Q: What does DFT-LDA give for a 2D sheet of alpha-Bi<sub>2</sub>Se<sub>3</sub> (N = 3 layers)?
A: The CBM effective mass is 0.09 mₑ.

Q: What does rSCAN give for NaLiMg<sub>2</sub>V<sub>2</sub>O<sub>8</sub> (Amm2, orthorhombic) (remark: doubtful)?
A: The CBM effective mass is 4.34 mₑ.

Q: What does GGA-PBEsol give for ScInAlGaO<sub>6</sub> (R3, rhombohedral)?
A: The CBM effective mass is 0.34 mₑ.

Task: estimate the r2SCAN meta-GGA result for Sc5Ga3O12 (R3).
Answer: CBM effective mass 0.62 mₑ

Q: What does DFT-LDA give for Sn<sub>2</sub>Se<sub>3</sub>S (R-3m, rhombohedral) (remark: doubtful: the gap is so narrow that the bands may be inverted)?
A: The CBM effective mass is 0.28 mₑ.

Q: What does PBE+D3(BJ) give for a 2D sheet of PbHgTe<sub>2</sub> (R3m, rhombohedral) (N = 2 layers)?
A: The CBM effective mass is 0.06 mₑ.

Task: estimate the r2SCAN meta-GGA result for LaY<sub>2</sub>TaO<sub>7</sub> (Cmcm, orthorhombic) (remark: doubtful).
Answer: CBM effective mass 1.71 mₑ

Task: estimate the GGA-PBEsol result for As<sub>2</sub>PN<sub>5</sub> (Cm, monoclinic).
Answer: CBM effective mass 0.33 mₑ

Q: What does r2SCAN meta-GGA give for HfPtS2Se2 (Pm)?
A: The CBM effective mass is 0.51 mₑ.

Q: What does r2SCAN+D3(BJ) give for 24H-CdI<sub>2</sub>?
A: The CBM effective mass is 0.72 mₑ.

Task: estimate the DFT-LDA result for a 2D sheet of SnGeS<sub>4</sub> (I4<sub>1</sub>/a, tetragonal) (N = 3 layers).
Answer: CBM effective mass 0.21 mₑ

Task: estimate the r2SCAN+D3(BJ) result for MgCdSi2As4 (I-4).
Answer: CBM effective mass 0.23 mₑ

Task: estimate the rev-vdW-DF2 result for a sheet of 2H-WSSe (P63mc) (2 layers).
Answer: CBM effective mass 0.61 mₑ

Q: What does r2SCAN+D3(BJ) give for a sheet of Ga2SeS (P63mc) (3 layers)?
A: The CBM effective mass is 0.43 mₑ.

Task: estimate the PBE+D3(BJ) result for Al<sub>4</sub>PSbAs<sub>2</sub> (Pm, monoclinic) (remark: doubtful).
Answer: CBM effective mass 0.28 mₑ

Task: estimate the PBE+D3(BJ) result for In<sub>2</sub>SeS (R3m, rhombohedral).
Answer: CBM effective mass 0.11 mₑ

Q: What does PBE+D3 give for MgHg<sub>4</sub>S<sub>5</sub> (I-4m2, tetragonal)?
A: The CBM effective mass is 0.05 mₑ.

Q: What does GGA-PBEsol give for MgSnZn<sub>8</sub>O<sub>10</sub> (P-4, tetragonal)?
A: The CBM effective mass is 0.43 mₑ.

Q: What does WC give for ScAlZnO<sub>4</sub> (R3m, rhombohedral)?
A: The CBM effective mass is 0.40 mₑ.

Q: What does PBE+D3(BJ) give for H<sub>16</sub>AsP<sub>3</sub>F<sub>4</sub> (Cm, monoclinic)?
A: The CBM effective mass is 0.62 mₑ.

Q: What does PBE+D3(BJ) give for a sheet of Sn3S5Se (Cm) (2 layers) (remark: doubtful)?
A: The CBM effective mass is 0.37 mₑ.

Q: What does rev-vdW-DF2 give for a 2D sheet of LiSbO<sub>2</sub> (P4mm, tetragonal) (N = 2 layers)?
A: The CBM effective mass is 0.36 mₑ.

Q: What does WC give for Ba2SrHfTi2O9 (P3m1)?
A: The CBM effective mass is 0.59 mₑ.

Q: What does r2SCAN meta-GGA give for Cu3AlIn2O6 (C2/m)?
A: The CBM effective mass is 0.54 mₑ.

Task: estimate the r2SCAN+D3(BJ)-ATM result for GaI3O9 (P63).
Answer: CBM effective mass 0.80 mₑ

Task: estimate the GGA-PBEsol result for Hf<sub>2</sub>MoWO<sub>10</sub> (Cm, monoclinic) (remark: doubtful).
Answer: CBM effective mass 1.16 mₑ

Q: What does GGA-PBE give for SnPtS<sub>4</sub> (P2/m, monoclinic)?
A: The CBM effective mass is 0.48 mₑ.

Q: What does r2SCAN+D3(BJ)-ATM give for AlIn<sub>3</sub>GaP<sub>5</sub> (Pm, monoclinic)?
A: The CBM effective mass is 0.12 mₑ.

Task: estimate the DFT-LDA result for Ca4PSbO (I4mm).
Answer: CBM effective mass 0.21 mₑ

Task: estimate the GGA-PBE result for Hf<sub>2</sub>SiGeO<sub>8</sub> (P-1, triclinic).
Answer: CBM effective mass 0.75 mₑ

Task: estimate the GGA-PBEsol result for AlInGa2P3As (Pm) (remark: doubtful).
Answer: CBM effective mass 0.22 mₑ

Task: estimate the GGA-PBEsol result for ScInO<sub>3</sub> (R3c, rhombohedral).
Answer: CBM effective mass 0.39 mₑ